First-principles data

| compound | symmetry | system | functional | electron affinity [eV] |
|---|---|---|---|---|
| AgTaO3 | P4/mbm | (100) surface, 8.3 Å film | HSE06 | 3.50 |